formula & space group & case & method & strain along the (0001) plane normal [%] \\
\hline
rhombohedral Al4C3 & - & ε_biax = -1% in the (0001) plane & DFT (PBEsol) & 0.299 \\
ordered In0.5Al0.5P & P3m1 & ε_biax = +1.6% in the (0001) plane & DFT (PBEsol) & -0.823 \\
O3-NaRhO2 & - & ε_biax = +3% in the (0001) plane & DFT (PBEsol) & -2.585 \\
ordered Si0.5Sn0.5 & P-6m2 & ε_biax = +2.25% in the (0001) plane & r2SCAN meta-GGA & -0.627 \\
GaAl2N3 & P3m1 & ε_biax = -1% in the (0001) plane & DFT (PBEsol) & 0.418 \\
alpha-Zr & P63/mmc & +2% biaxial strain in the (0001) plane & DFT (PBEsol) & -1.697 \\
ZnSiN2 & R3m & ε_biax = -0.75% in the (0001) plane & PBE+D3(BJ) & 0.374 \\
Ti & P6/mmm & ε_biax = -0.5% in the (0001) plane & DFT (PBEsol) & 0.228 \\
rhombohedral LaAlO3 & R-3c & +1% biaxial strain in the (0001) plane & DFT (PBEsol) & -0.475 \\
CdI2-type PdTe2 & - & ε_biax = +1.2% in the (0001) plane & DFT (PBEsol) & -1.430 \\
LaAuGe & P63mc & -0.75% biaxial strain in the (0001) plane & r2SCAN meta-GGA & 1.107 \\
SrAlGeH & P3m1 & ε_biax = +2% in the (0001) plane & DFT (PBEsol) & -1.512 \\
ordered Ge0.5Si0.5C & R3m & ε_biax = +3% in the (0001) plane & DFT (PBEsol) & -0.507 \\
graphite (C) & P63/mmc & ε_biax = -0.5% in the (0001) plane & rev-vdW-DF2 & -0.098 \\
MgGeN2 & P3m1 & ε_biax = -0.8% in the (0001) plane & DFT (PBEsol) & 0.383 \\
AlB2-type TiB2 & P6/mmm & ε_biax = +2% in the (0001) plane & DFT (PBEsol) & -0.908 \\